Relaxed structures from a DFT study of the etch step (*NH)(*O)SiF2 + HF(g) + H2O(g) → (*NH)SiF3 + *OH + H2O(g) (HF breaking the Si-O back bond, with H2O as the proton's relay; once the site has reacted with 1 HF) on amorphous Si2N2O with 1.7 NH2, 3.4 OH and 3.4 NH per nm²

They can include metastable forms, forms that only their symmetry keeps from distorting, and reference structures, such as a clean host or a free molecule. Many lattices were held, and may come from another functional. Learned potentials proposed many of the starting structures, and made any amorphous part.

A slab (3 F, 27 H, 38 N, 18 O and 35 Si atoms), relaxed in r2SCAN+rVV10 with the first 43 atoms held:
121
Lattice="10.922 0 0 0.0679 10.7905 0 0 0 27.5" pbc="T T F"
H 0.708 9.594 6
H 10.115 7.177 6.79
N 0.896 10.101 6.853
H 7.609 5.787 6.981
H 4.85 7.588 7.139
H 3.106 3.447 7.18
H 0.412 4.178 7.151
H 6.426 8.573 7.28
H 3.903 5.499 7.486
H 7.761 3.693 7.649
O 9.733 1.228 7.785
H 4.053 0.94 7.923
N 7.094 8.241 7.956
Si 10.594 10.637 7.956
N 2.712 3.195 8.079
Si 4.576 6.609 8.206
Si 7.427 6.565 8.23
Si 10.137 7.73 8.165
N 9.49 9.339 8.226
N 7.232 0.273 8.261
Si 1.631 9.395 8.302
H 3.095 9.39 8.338
N 7.762 3.069 8.437
Si 1.142 3.917 8.402
H 6.286 0.528 8.525
Si 8.35 1.501 8.583
N 0.922 7.84 8.628
Si 3.59 1.934 8.909
Si 7.85 9.495 8.861
N 6.018 6.035 9.082
N 8.939 6.819 9.06
N 0.775 10.541 9.269
N 3.588 7.161 9.469
O 0.424 2.97 9.571
N 1.164 5.246 9.554
Si 1.85 6.815 9.665
O 4.874 2.335 9.835
O 2.588 1.441 10.069
Si 8.107 3.356 10.133
N 8.503 1.684 10.305
N 9.365 4.446 10.44
Si 9.002 6.091 10.548
Si 0.161 4.258 10.594
Si 1.467 0.431 10.61
N 7.654 9.671 10.615
Si 6.161 5.46 10.718
N 6.678 3.831 10.961
Si 3.844 7.185 11.176
Si 7.757 0.56 11.273
Si 5.501 2.611 11.333
O 10.339 6.599 11.3
N 2.112 7.248 11.349
O 2.459 10.017 11.263
N 7.516 6.325 11.365
O 4.809 5.908 11.498
N 0.438 1.024 11.883
N 6.27 1.15 12.004
O 4.431 8.362 12.133
Si 1.823 8.771 12.076
N 0.153 9.095 12.117
O 4.519 3.457 12.299
N 0.424 3.975 12.317
Si 7.982 9.216 12.309
N 8.813 10.731 12.538
Si 10.438 7.626 12.573
Si 10.48 10.614 12.7
Si 0.943 2.379 12.845
Si 8.009 6.414 12.989
N 8.833 7.909 12.971
N 2.562 2.145 13.193
N 6.665 9.329 13.413
Si 5.953 0.187 13.47
Si 10.739 5.046 13.624
Si 3.632 3.486 13.703
N 8.985 5.156 13.67
N 0.379 6.687 13.7
N 2.362 8.622 13.71
Si 4.027 8.964 13.651
N 4.359 10.646 13.742
H 5.463 5.598 14.054
Si 3.326 1.137 14.338
O 0.123 2.149 14.281
O 2.394 4.418 14.305
O 4.615 5.121 14.331
N 6.878 6.425 14.261
O 10.745 10.487 14.333
H 3.917 5.793 14.479
Si 1.456 7.571 14.748
Si 6.505 8.108 14.693
O 6.648 0.949 14.758
N 4.454 2.401 14.784
O 6.908 3.67 14.845
N 4.837 8.194 14.943
Si 7.787 5.025 14.955
Si 0.452 0.858 15.243
H 0.074 3.498 15.308
N 0.186 4.52 15.302
Si 6.053 2.356 15.371
N 2.123 0.647 15.47
H 4.328 7.557 15.545
H 10.941 9.072 15.467
N 2.435 6.536 15.709
Si 1.906 4.881 15.917
H 10.386 4.884 15.946
O 0.597 8.401 15.862
H 4.967 5.099 16.038
O 7.479 8.404 15.972
H 2.38 0.024 16.227
H 7.607 9.334 16.182
N 8.457 5.231 16.499
F 2.941 3.861 16.612
H 2.458 6.958 16.639
O 10.658 1.006 16.685
H 9.698 1.058 16.716
F 5.399 5.345 16.844
H 8.594 6.188 16.807
N 6.333 2.305 17.056
H 8.059 4.68 17.249
F 1.19 5.159 17.393
H 6.057 1.458 17.537
H 5.959 3.097 17.569

A slab (3 F, 27 H, 38 N, 18 O and 35 Si atoms), relaxed in r2SCAN+rVV10 with the first 43 atoms held:
121
Lattice="10.922 0 0 0.0679 10.7905 0 0 0 27.5" pbc="T T F"
H 0.708 9.594 6
H 10.115 7.177 6.79
N 0.896 10.101 6.853
H 7.609 5.787 6.981
H 4.85 7.588 7.139
H 3.106 3.447 7.18
H 0.412 4.178 7.151
H 6.426 8.573 7.28
H 3.903 5.499 7.486
H 7.761 3.693 7.649
O 9.733 1.228 7.785
H 4.053 0.94 7.923
N 7.094 8.241 7.956
Si 10.594 10.637 7.956
N 2.712 3.195 8.079
Si 4.576 6.609 8.206
Si 7.427 6.565 8.23
Si 10.137 7.73 8.165
N 9.49 9.339 8.226
N 7.232 0.273 8.261
Si 1.631 9.395 8.302
H 3.095 9.39 8.338
N 7.762 3.069 8.437
Si 1.142 3.917 8.402
H 6.286 0.528 8.525
Si 8.35 1.501 8.583
N 0.922 7.84 8.628
Si 3.59 1.934 8.909
Si 7.85 9.495 8.861
N 6.018 6.035 9.082
N 8.939 6.819 9.06
N 0.775 10.541 9.269
N 3.588 7.161 9.469
O 0.424 2.97 9.571
N 1.164 5.246 9.554
Si 1.85 6.815 9.665
O 4.874 2.335 9.835
O 2.588 1.441 10.069
Si 8.107 3.356 10.133
N 8.503 1.684 10.305
N 9.365 4.446 10.44
Si 9.002 6.091 10.548
Si 0.161 4.258 10.594
Si 1.463 0.434 10.618
N 7.658 9.667 10.609
Si 6.157 5.451 10.713
N 6.692 3.822 10.952
Si 3.827 7.15 11.205
Si 7.772 0.543 11.262
Si 5.576 2.551 11.281
O 10.332 6.627 11.278
O 2.444 10.019 11.293
N 7.505 6.324 11.351
N 2.094 7.248 11.35
O 4.794 5.867 11.474
N 0.453 1.043 11.917
N 6.272 1.101 11.971
Si 1.793 8.762 12.088
N 0.128 9.113 12.106
O 4.575 3.305 12.25
O 4.385 8.312 12.218
Si 7.945 9.226 12.312
N 0.394 4.029 12.356
Si 10.385 7.651 12.546
N 8.802 10.733 12.544
Si 10.468 10.622 12.714
Si 0.848 2.432 12.887
Si 7.943 6.44 12.991
N 8.791 7.924 12.957
Si 5.891 0.183 13.45
N 2.449 2.325 13.372
N 6.61 9.337 13.396
Si 3.729 3.438 13.6
Si 10.637 5.086 13.674
N 8.898 5.17 13.672
N 0.289 6.717 13.69
N 2.284 8.622 13.748
Si 3.943 8.985 13.69
N 4.267 10.699 13.743
O 3.523 5.004 13.827
O 10.93 2.181 14.298
N 6.813 6.477 14.253
O 10.71 10.5 14.35
Si 3.254 1.194 14.424
H 2.965 5.441 14.527
O 6.582 0.959 14.731
Si 6.426 8.114 14.69
N 4.408 2.445 14.841
O 6.824 3.679 14.771
Si 1.344 7.56 14.756
Si 7.645 5.065 14.93
N 4.752 8.228 14.996
Si 0.359 0.902 15.264
Si 6.031 2.376 15.367
H 0.151 3.623 15.425
N 0.138 4.64 15.356
N 2.035 0.662 15.502
H 10.877 9.083 15.508
H 4.829 5.354 15.709
N 2.225 6.391 15.662
H 10.193 4.9 15.873
O 0.521 8.396 15.892
H 4.468 8.462 15.938
O 7.343 8.488 15.995
H 3.062 6.795 16.075
H 7.556 9.422 16.082
H 2.314 10.73 16.181
F 2.1 3.648 16.476
N 8.336 5.22 16.474
O 5.183 5.273 16.606
O 10.553 1.028 16.701
H 9.601 1.162 16.721
Si 1.589 5.156 16.709
H 8.471 6.162 16.825
N 6.38 2.305 17.036
H 7.969 4.628 17.208
H 4.4 5.242 17.18
H 6.178 1.444 17.526
H 6.014 3.087 17.568
F 0.367 5.38 17.713
F 2.737 5.434 17.875

A slab (3 F, 27 H, 38 N, 18 O and 35 Si atoms), relaxed in r2SCAN+rVV10 with the first 43 atoms held:
121
Lattice="10.922 0 0 0.0679 10.7905 0 0 0 27.5" pbc="T T F"
H 0.708 9.594 6
H 10.115 7.177 6.79
N 0.896 10.101 6.853
H 7.609 5.787 6.981
H 4.85 7.588 7.139
H 3.106 3.447 7.18
H 0.412 4.178 7.151
H 6.426 8.573 7.28
H 3.903 5.499 7.486
H 7.761 3.693 7.649
O 9.733 1.228 7.785
H 4.053 0.94 7.923
N 7.094 8.241 7.956
Si 10.594 10.637 7.956
N 2.712 3.195 8.079
Si 4.576 6.609 8.206
Si 7.427 6.565 8.23
Si 10.137 7.73 8.165
N 9.49 9.339 8.226
N 7.232 0.273 8.261
Si 1.631 9.395 8.302
H 3.095 9.39 8.338
N 7.762 3.069 8.437
Si 1.142 3.917 8.402
H 6.286 0.528 8.525
Si 8.35 1.501 8.583
N 0.922 7.84 8.628
Si 3.59 1.934 8.909
Si 7.85 9.495 8.861
N 6.018 6.035 9.082
N 8.939 6.819 9.06
N 0.775 10.541 9.269
N 3.588 7.161 9.469
O 0.424 2.97 9.571
N 1.164 5.246 9.554
Si 1.85 6.815 9.665
O 4.874 2.335 9.835
O 2.588 1.441 10.069
Si 8.107 3.356 10.133
N 8.503 1.684 10.305
N 9.365 4.446 10.44
Si 9.002 6.091 10.548
Si 0.161 4.258 10.594
Si 1.465 0.429 10.612
N 7.659 9.666 10.607
Si 6.16 5.464 10.721
N 6.69 3.831 10.953
Si 3.831 7.163 11.191
Si 7.775 0.543 11.262
Si 5.57 2.569 11.283
O 10.332 6.607 11.3
O 2.447 10.01 11.269
N 7.51 6.329 11.366
N 2.1 7.239 11.351
O 4.791 5.875 11.492
N 0.451 1.021 11.904
N 6.274 1.118 11.97
Si 1.804 8.759 12.077
N 0.137 9.087 12.113
O 4.396 8.341 12.165
O 4.574 3.362 12.26
N 0.396 4.007 12.336
Si 7.969 9.213 12.301
N 8.808 10.726 12.536
Si 10.421 7.616 12.584
Si 10.475 10.602 12.705
Si 0.838 2.415 12.872
Si 7.971 6.434 13.007
N 8.817 7.918 12.972
N 2.451 2.265 13.342
Si 5.899 0.177 13.429
N 6.623 9.336 13.372
Si 3.715 3.362 13.601
Si 10.669 5.031 13.72
N 8.91 5.154 13.694
N 0.341 6.685 13.731
N 2.312 8.625 13.727
Si 3.971 8.976 13.665
N 4.281 10.688 13.7
O 3.369 4.853 14.13
O 10.908 2.138 14.26
N 6.845 6.484 14.278
O 10.703 10.466 14.344
Si 3.247 1.134 14.405
O 6.604 0.938 14.717
Si 6.451 8.133 14.666
N 4.41 2.384 14.832
O 6.772 3.685 14.763
Si 1.4 7.583 14.779
Si 7.643 5.048 14.927
N 4.807 8.3 14.978
Si 0.348 0.882 15.24
N 0.315 4.517 15.234
Si 6.038 2.346 15.345
N 2.027 0.645 15.497
H 10.863 9.067 15.479
H 0.14 3.621 15.646
Si 3.274 5.255 15.697
H 4.318 7.809 15.715
N 2.377 6.661 15.84
H 0.458 5.239 15.924
O 0.53 8.415 15.888
O 7.426 8.565 15.938
H 7.606 9.513 15.954
F 4.764 5.438 16.242
H 2.302 10.71 16.177
F 2.744 4.104 16.645
N 8.049 5.198 16.582
O 10.542 1.024 16.68
H 9.583 1.094 16.685
H 8.78 5.863 16.809
H 2.445 7.09 16.762
N 6.398 2.294 17.015
H 8.22 4.325 17.07
H 6.154 1.449 17.515
H 6.819 7.805 17.51
H 6.083 3.088 17.56
H 6.698 6.299 17.669
F 3.989 7.605 17.996
O 6.403 7.133 18.084
H 4.947 7.37 18.058

A slab (3 F, 27 H, 38 N, 18 O and 35 Si atoms), relaxed in r2SCAN+rVV10 with the first 43 atoms held:
121
Lattice="10.922 0 0 0.0679 10.7905 0 0 0 27.5" pbc="T T F"
H 0.708 9.594 6
H 10.115 7.177 6.79
N 0.896 10.101 6.853
H 7.609 5.787 6.981
H 4.85 7.588 7.139
H 3.106 3.447 7.18
H 0.412 4.178 7.151
H 6.426 8.573 7.28
H 3.903 5.499 7.486
H 7.761 3.693 7.649
O 9.733 1.228 7.785
H 4.053 0.94 7.923
N 7.094 8.241 7.956
Si 10.594 10.637 7.956
N 2.712 3.195 8.079
Si 4.576 6.609 8.206
Si 7.427 6.565 8.23
Si 10.137 7.73 8.165
N 9.49 9.339 8.226
N 7.232 0.273 8.261
Si 1.631 9.395 8.302
H 3.095 9.39 8.338
N 7.762 3.069 8.437
Si 1.142 3.917 8.402
H 6.286 0.528 8.525
Si 8.35 1.501 8.583
N 0.922 7.84 8.628
Si 3.59 1.934 8.909
Si 7.85 9.495 8.861
N 6.018 6.035 9.082
N 8.939 6.819 9.06
N 0.775 10.541 9.269
N 3.588 7.161 9.469
O 0.424 2.97 9.571
N 1.164 5.246 9.554
Si 1.85 6.815 9.665
O 4.874 2.335 9.835
O 2.588 1.441 10.069
Si 8.107 3.356 10.133
N 8.503 1.684 10.305
N 9.365 4.446 10.44
Si 9.002 6.091 10.548
Si 0.161 4.258 10.594
Si 1.465 0.429 10.612
N 7.656 9.664 10.609
Si 6.158 5.462 10.718
N 6.689 3.83 10.952
Si 3.834 7.166 11.191
Si 7.773 0.541 11.258
Si 5.572 2.566 11.284
O 10.332 6.603 11.302
O 2.448 10.011 11.272
N 7.507 6.329 11.354
N 2.102 7.237 11.352
O 4.79 5.876 11.491
N 0.454 1.024 11.904
N 6.272 1.115 11.963
Si 1.805 8.757 12.076
N 0.138 9.086 12.102
O 4.394 8.349 12.162
O 4.589 3.365 12.277
N 0.393 4.006 12.342
Si 7.958 9.219 12.315
N 8.81 10.729 12.534
Si 10.41 7.623 12.577
Si 10.475 10.601 12.699
Si 0.842 2.411 12.881
Si 7.951 6.436 12.995
N 8.807 7.917 12.968
Si 5.912 0.187 13.44
N 2.457 2.27 13.353
N 6.62 9.343 13.392
Si 3.724 3.362 13.613
Si 10.652 5.037 13.706
N 8.895 5.16 13.695
N 0.328 6.694 13.73
N 2.32 8.62 13.728
Si 3.986 8.988 13.666
N 4.29 10.7 13.717
O 3.36 4.855 14.151
N 6.809 6.485 14.243
O 10.92 2.127 14.274
O 10.727 10.445 14.328
Si 3.254 1.144 14.426
O 6.614 0.989 14.692
Si 6.461 8.138 14.707
Si 1.387 7.597 14.767
N 4.405 2.406 14.865
O 6.77 3.723 14.883
Si 7.631 5.095 14.94
N 4.801 8.312 14.997
Si 0.349 0.855 15.243
N 0.313 4.524 15.225
Si 6.038 2.347 15.391
N 2.03 0.651 15.512
H 10.79 9.007 15.544
H 0.112 3.616 15.606
H 4.285 7.668 15.581
Si 3.189 5.221 15.712
H 0.274 5.24 15.936
N 2.364 6.675 15.854
O 0.522 8.394 15.909
O 7.444 8.447 15.965
H 2.315 10.732 16.204
F 4.658 5.424 16.338
N 8.085 5.381 16.576
H 9.572 0.839 16.683
O 10.528 0.958 16.676
F 2.643 4.096 16.679
H 8.738 6.152 16.69
H 7.058 8.913 16.73
H 2.167 6.975 16.803
N 6.375 2.196 17.052
H 8.415 4.571 17.091
H 6.225 1.294 17.487
H 6.076 2.931 17.678
H 6.869 6.209 17.694
H 5.379 6.278 18.035
O 6.231 6.605 18.344
H 6.248 8.078 18.344
F 6.271 9.066 18.266

A slab (3 F, 27 H, 38 N, 18 O and 35 Si atoms), relaxed in r2SCAN+rVV10 with the first 43 atoms held:
121
Lattice="10.922 0 0 0.0679 10.7905 0 0 0 27.5" pbc="T T F"
H 0.708 9.594 6
H 10.115 7.177 6.79
N 0.896 10.101 6.853
H 7.609 5.787 6.981
H 4.85 7.588 7.139
H 3.106 3.447 7.18
H 0.412 4.178 7.151
H 6.426 8.573 7.28
H 3.903 5.499 7.486
H 7.761 3.693 7.649
O 9.733 1.228 7.785
H 4.053 0.94 7.923
N 7.094 8.241 7.956
Si 10.594 10.637 7.956
N 2.712 3.195 8.079
Si 4.576 6.609 8.206
Si 7.427 6.565 8.23
Si 10.137 7.73 8.165
N 9.49 9.339 8.226
N 7.232 0.273 8.261
Si 1.631 9.395 8.302
H 3.095 9.39 8.338
N 7.762 3.069 8.437
Si 1.142 3.917 8.402
H 6.286 0.528 8.525
Si 8.35 1.501 8.583
N 0.922 7.84 8.628
Si 3.59 1.934 8.909
Si 7.85 9.495 8.861
N 6.018 6.035 9.082
N 8.939 6.819 9.06
N 0.775 10.541 9.269
N 3.588 7.161 9.469
O 0.424 2.97 9.571
N 1.164 5.246 9.554
Si 1.85 6.815 9.665
O 4.874 2.335 9.835
O 2.588 1.441 10.069
Si 8.107 3.356 10.133
N 8.503 1.684 10.305
N 9.365 4.446 10.44
Si 9.002 6.091 10.548
Si 0.161 4.258 10.594
Si 1.463 0.432 10.61
N 7.652 9.666 10.615
Si 6.158 5.464 10.719
N 6.689 3.832 10.953
Si 3.837 7.174 11.19
Si 7.77 0.543 11.262
Si 5.573 2.565 11.285
O 10.335 6.601 11.3
O 2.448 10.017 11.271
N 7.506 6.336 11.35
N 2.105 7.241 11.351
O 4.793 5.884 11.494
N 0.445 1.025 11.896
N 6.276 1.119 11.979
Si 1.802 8.762 12.069
N 0.134 9.085 12.085
O 4.401 8.363 12.154
O 4.58 3.37 12.263
N 0.395 4.005 12.34
Si 7.958 9.223 12.327
N 8.808 10.734 12.538
Si 10.412 7.622 12.573
Si 10.473 10.596 12.686
Si 0.831 2.409 12.875
Si 7.953 6.44 12.99
N 8.811 7.919 12.969
N 2.448 2.265 13.332
N 6.643 9.352 13.437
Si 5.925 0.201 13.473
Si 3.698 3.376 13.586
Si 10.66 5.041 13.704
N 8.908 5.158 13.656
N 0.335 6.698 13.729
N 2.314 8.637 13.719
Si 3.982 8.993 13.659
N 4.297 10.706 13.723
O 3.321 4.871 14.101
O 10.921 2.119 14.276
N 6.827 6.478 14.254
O 10.735 10.433 14.313
Si 3.253 1.152 14.408
O 6.596 1.029 14.723
Si 6.447 8.13 14.733
N 4.386 2.435 14.847
Si 1.394 7.605 14.763
O 6.881 3.687 14.908
Si 7.683 5.097 14.931
N 4.784 8.29 14.971
Si 0.351 0.839 15.231
N 0.262 4.523 15.234
Si 5.999 2.398 15.401
N 2.035 0.661 15.505
H 10.801 9.01 15.53
H 0.228 3.594 15.602
H 4.276 7.74 15.648
Si 3.256 5.263 15.667
N 2.372 6.678 15.839
H 0.475 5.231 15.918
O 0.534 8.405 15.907
O 7.335 8.472 16.062
F 4.745 5.455 16.192
H 2.321 10.724 16.179
N 8.233 5.425 16.534
F 2.711 4.143 16.646
H 8.51 6.403 16.622
H 9.602 0.586 16.659
O 10.511 0.904 16.66
H 9.025 4.853 16.814
H 2.23 6.994 16.794
H 6.819 8.316 16.878
N 6.046 2.42 17.109
H 5.43 1.784 17.598
H 6.946 2.429 17.571
H 7.049 5.273 17.82
F 5.631 7.589 18.002
H 5.716 4.622 18.205
H 5.851 6.64 18.248
O 6.329 5.306 18.512

A slab (3 F, 27 H, 38 N, 18 O and 35 Si atoms), relaxed in r2SCAN+rVV10 with the first 43 atoms held:
121
Lattice="10.922 0 0 0.0679 10.7905 0 0 0 27.5" pbc="T T F"
H 0.708 9.594 6
H 10.115 7.177 6.79
N 0.896 10.101 6.853
H 7.609 5.787 6.981
H 4.85 7.588 7.139
H 3.106 3.447 7.18
H 0.412 4.178 7.151
H 6.426 8.573 7.28
H 3.903 5.499 7.486
H 7.761 3.693 7.649
O 9.733 1.228 7.785
H 4.053 0.94 7.923
N 7.094 8.241 7.956
Si 10.594 10.637 7.956
N 2.712 3.195 8.079
Si 4.576 6.609 8.206
Si 7.427 6.565 8.23
Si 10.137 7.73 8.165
N 9.49 9.339 8.226
N 7.232 0.273 8.261
Si 1.631 9.395 8.302
H 3.095 9.39 8.338
N 7.762 3.069 8.437
Si 1.142 3.917 8.402
H 6.286 0.528 8.525
Si 8.35 1.501 8.583
N 0.922 7.84 8.628
Si 3.59 1.934 8.909
Si 7.85 9.495 8.861
N 6.018 6.035 9.082
N 8.939 6.819 9.06
N 0.775 10.541 9.269
N 3.588 7.161 9.469
O 0.424 2.97 9.571
N 1.164 5.246 9.554
Si 1.85 6.815 9.665
O 4.874 2.335 9.835
O 2.588 1.441 10.069
Si 8.107 3.356 10.133
N 8.503 1.684 10.305
N 9.365 4.446 10.44
Si 9.002 6.091 10.548
Si 0.161 4.258 10.594
Si 1.463 0.431 10.612
N 7.662 9.667 10.609
Si 6.159 5.466 10.722
N 6.689 3.833 10.952
Si 3.832 7.171 11.188
Si 7.776 0.544 11.265
Si 5.569 2.571 11.286
O 10.331 6.609 11.299
N 2.099 7.238 11.349
O 2.443 10.01 11.267
N 7.511 6.328 11.364
O 4.795 5.887 11.497
N 0.458 1.026 11.907
N 6.274 1.12 11.97
O 4.388 8.367 12.143
Si 1.797 8.758 12.07
N 0.131 9.09 12.109
O 4.584 3.372 12.272
N 0.404 4.007 12.337
Si 7.969 9.214 12.306
N 8.811 10.727 12.542
Si 10.413 7.62 12.58
Si 10.479 10.607 12.71
Si 0.853 2.415 12.88
Si 7.969 6.422 13.007
N 8.811 7.914 12.977
Si 5.901 0.185 13.437
N 2.465 2.27 13.361
N 6.623 9.339 13.378
Si 3.734 3.363 13.621
Si 3.966 8.995 13.648
Si 10.669 5.032 13.708
N 8.914 5.151 13.696
N 0.339 6.689 13.723
N 2.309 8.624 13.72
N 4.283 10.698 13.709
O 3.397 4.858 14.171
O 10.916 2.136 14.263
N 6.838 6.47 14.271
O 10.731 10.466 14.344
Si 3.262 1.144 14.445
Si 6.434 8.114 14.646
O 6.615 0.944 14.713
O 6.826 3.672 14.842
Si 1.389 7.595 14.766
N 4.429 2.394 14.853
N 4.785 8.265 14.941
Si 7.661 5.062 14.961
N 0.343 4.524 15.225
Si 0.36 0.885 15.254
Si 6.056 2.334 15.389
N 2.033 0.68 15.535
H 4.253 7.645 15.533
H 10.858 9.072 15.494
H 0.123 3.622 15.607
Si 3.235 5.246 15.73
H 0.256 5.241 15.933
N 2.371 6.684 15.855
O 0.509 8.398 15.89
H 7.613 9.481 15.924
O 7.37 8.546 15.956
H 2.309 0.114 16.332
F 4.692 5.507 16.349
N 8.074 5.3 16.583
O 10.525 1.019 16.68
H 9.565 1.093 16.672
F 2.705 4.117 16.697
H 2.155 6.979 16.803
H 8.54 6.153 16.861
N 6.375 2.221 17.059
H 8.333 4.518 17.167
F 4.429 10.59 17.251
H 6.319 8.438 17.38
H 5.898 1.456 17.526
H 4.817 9.746 17.548
H 6.231 3.069 17.593
H 5.146 7.671 18.025
O 5.599 8.521 18.045

A slab (3 F, 25 H, 38 N, 17 O and 35 Si atoms), relaxed in r2SCAN+rVV10 with the first 43 atoms held:
118
Lattice="10.922 0 0 0.0679 10.7905 0 0 0 27.5" pbc="T T F"
H 0.708 9.594 6
H 10.115 7.177 6.79
N 0.896 10.101 6.853
H 7.609 5.787 6.981
H 4.85 7.588 7.139
H 3.106 3.447 7.18
H 0.412 4.178 7.151
H 6.426 8.573 7.28
H 3.903 5.499 7.486
H 7.761 3.693 7.649
O 9.733 1.228 7.785
H 4.053 0.94 7.923
N 7.094 8.241 7.956
Si 10.594 10.637 7.956
N 2.712 3.195 8.079
Si 4.576 6.609 8.206
Si 7.427 6.565 8.23
Si 10.137 7.73 8.165
N 9.49 9.339 8.226
N 7.232 0.273 8.261
Si 1.631 9.395 8.302
H 3.095 9.39 8.338
N 7.762 3.069 8.437
Si 1.142 3.917 8.402
H 6.286 0.528 8.525
Si 8.35 1.501 8.583
N 0.922 7.84 8.628
Si 3.59 1.934 8.909
Si 7.85 9.495 8.861
N 6.018 6.035 9.082
N 8.939 6.819 9.06
N 0.775 10.541 9.269
N 3.588 7.161 9.469
O 0.424 2.97 9.571
N 1.164 5.246 9.554
Si 1.85 6.815 9.665
O 4.874 2.335 9.835
O 2.588 1.441 10.069
Si 8.107 3.356 10.133
N 8.503 1.684 10.305
N 9.365 4.446 10.44
Si 9.002 6.091 10.548
Si 0.161 4.258 10.594
Si 1.462 0.435 10.617
N 7.66 9.667 10.609
Si 6.159 5.451 10.712
N 6.694 3.823 10.953
Si 3.826 7.145 11.209
Si 7.774 0.543 11.26
Si 5.577 2.551 11.277
O 10.329 6.624 11.284
N 2.095 7.25 11.349
O 2.444 10.021 11.295
N 7.506 6.323 11.356
O 4.794 5.863 11.471
N 0.44 1.038 11.908
N 6.271 1.1 11.962
Si 1.79 8.762 12.085
N 0.125 9.107 12.101
O 4.394 8.299 12.231
O 4.578 3.295 12.251
Si 7.95 9.229 12.311
N 0.373 4.023 12.357
N 8.802 10.736 12.544
Si 10.389 7.644 12.555
Si 10.468 10.616 12.708
Si 0.828 2.426 12.882
Si 7.939 6.446 12.998
N 8.792 7.927 12.963
N 2.434 2.299 13.346
Si 5.888 0.197 13.441
N 6.615 9.356 13.395
Si 3.689 3.441 13.571
O 3.381 4.994 13.707
Si 10.634 5.074 13.697
N 8.881 5.177 13.705
N 0.293 6.712 13.697
N 2.285 8.625 13.743
Si 3.942 8.988 13.691
N 4.269 10.704 13.755
O 10.915 2.17 14.294
N 6.799 6.508 14.253
O 10.713 10.483 14.345
Si 3.237 1.198 14.42
H 2.958 5.44 14.485
O 6.57 0.999 14.714
Si 6.423 8.144 14.686
N 4.37 2.473 14.84
O 6.761 3.733 14.845
Si 1.366 7.548 14.758
Si 7.618 5.103 14.953
N 4.747 8.252 15.028
Si 0.346 0.893 15.257
Si 5.988 2.391 15.368
N 0.18 4.654 15.35
N 2.024 0.675 15.509
H 0.207 3.65 15.495
H 10.883 9.047 15.519
N 2.331 6.436 15.65
H 10.301 4.972 15.911
H 3.24 6.837 15.888
O 0.54 8.371 15.903
H 4.536 8.696 15.916
O 7.326 8.542 15.998
H 7.695 9.43 15.972
H 2.309 10.771 16.215
N 8.175 5.3 16.536
F 2.203 3.737 16.58
O 10.535 1.005 16.695
H 9.582 1.132 16.708
Si 1.838 5.272 16.818
H 8.372 6.217 16.913
N 6.308 2.263 17.044
H 7.993 4.611 17.251
H 6.158 1.36 17.473
H 5.905 2.973 17.643
F 0.562 5.503 17.738
F 2.989 5.57 17.912

A slab (3 F, 27 H, 38 N, 18 O and 35 Si atoms), relaxed in r2SCAN+rVV10 with the first 43 atoms held:
121
Lattice="10.922 0 0 0.0679 10.7905 0 0 0 27.5" pbc="T T F"
H 0.708 9.594 6
H 10.115 7.177 6.79
N 0.896 10.101 6.853
H 7.609 5.787 6.981
H 4.85 7.588 7.139
H 3.106 3.447 7.18
H 0.412 4.178 7.151
H 6.426 8.573 7.28
H 3.903 5.499 7.486
H 7.761 3.693 7.649
O 9.733 1.228 7.785
H 4.053 0.94 7.923
N 7.094 8.241 7.956
Si 10.594 10.637 7.956
N 2.712 3.195 8.079
Si 4.576 6.609 8.206
Si 7.427 6.565 8.23
Si 10.137 7.73 8.165
N 9.49 9.339 8.226
N 7.232 0.273 8.261
Si 1.631 9.395 8.302
H 3.095 9.39 8.338
N 7.762 3.069 8.437
Si 1.142 3.917 8.402
H 6.286 0.528 8.525
Si 8.35 1.501 8.583
N 0.922 7.84 8.628
Si 3.59 1.934 8.909
Si 7.85 9.495 8.861
N 6.018 6.035 9.082
N 8.939 6.819 9.06
N 0.775 10.541 9.269
N 3.588 7.161 9.469
O 0.424 2.97 9.571
N 1.164 5.246 9.554
Si 1.85 6.815 9.665
O 4.874 2.335 9.835
O 2.588 1.441 10.069
Si 8.107 3.356 10.133
N 8.503 1.684 10.305
N 9.365 4.446 10.44
Si 9.002 6.091 10.548
Si 0.161 4.258 10.594
Si 1.464 0.43 10.614
N 7.659 9.664 10.609
Si 6.158 5.462 10.718
N 6.688 3.829 10.953
Si 3.834 7.162 11.19
Si 7.78 0.537 11.256
Si 5.572 2.564 11.283
N 7.505 6.331 11.348
O 10.335 6.603 11.297
O 2.448 10.012 11.274
N 2.103 7.236 11.351
O 4.785 5.866 11.489
N 0.456 1.024 11.909
N 6.272 1.108 11.957
Si 1.805 8.756 12.076
N 0.139 9.085 12.103
O 4.4 8.343 12.16
O 4.598 3.346 12.3
N 0.396 4.007 12.343
Si 7.966 9.215 12.313
N 8.813 10.727 12.535
Si 10.413 7.619 12.576
Si 10.479 10.598 12.705
Si 0.833 2.413 12.888
Si 7.949 6.435 12.99
N 8.81 7.914 12.962
Si 5.907 0.164 13.415
N 2.453 2.267 13.361
N 6.627 9.336 13.393
Si 3.707 3.365 13.62
Si 10.646 5.041 13.712
N 8.897 5.165 13.676
N 0.335 6.694 13.728
N 2.323 8.615 13.725
Si 3.986 8.976 13.665
N 4.29 10.694 13.711
O 3.35 4.851 14.16
N 6.795 6.476 14.225
O 10.912 2.134 14.279
O 10.73 10.444 14.331
Si 3.238 1.126 14.419
O 6.619 0.971 14.673
Si 6.463 8.12 14.705
O 6.809 3.704 14.755
Si 1.393 7.589 14.769
N 4.399 2.4 14.884
Si 7.642 5.108 14.943
N 4.804 8.315 14.998
Si 6.052 2.373 15.244
N 0.286 4.53 15.244
Si 0.318 0.866 15.258
N 2.016 0.628 15.499
H 10.817 9.022 15.51
H 10.87 3.664 15.63
H 4.299 7.668 15.588
Si 3.215 5.231 15.727
H 0.162 5.266 15.929
N 2.372 6.676 15.858
O 0.538 8.411 15.904
O 7.444 8.365 15.973
H 2.281 10.648 16.13
F 4.69 5.425 16.312
H 7.576 9.246 16.383
O 10.435 0.93 16.65
N 8.003 5.352 16.564
F 2.676 4.098 16.691
H 8.195 6.306 16.843
H 2.164 6.968 16.808
H 9.863 1.751 16.864
N 6.483 2.285 16.987
H 8.868 0.099 17.081
H 7.605 2.513 17.083
F 8.901 2.779 17.149
H 8.535 4.646 17.063
H 6.385 1.347 17.379
O 8.087 10.544 17.435
H 5.979 2.959 17.559
H 8.341 10.09 18.245
